DFT results

Ba$_{9}$La$_{2}$S$_{12}$ in No. 12 / r2SCAN+rVV10 / elastic stiffness C46 -10.1 GPa
La$_{2}$Rh$_{3}$IrAs$_{4}$ in No. 115 / r2SCAN / E$_{form}$ -1.02 eV atom⁻¹
RbYCuSe$_{3}$ in No. 11 / r2SCAN+rVV10 / centre of gravity of the occupied Se 4p states with respect to the Fermi energy -1.96 eV
Li$_{2}$PuAu$_{2}$Sb$_{2}$ in No. 166 / r2SCAN / theoretical band gap E$_{g}$ 0.00 eV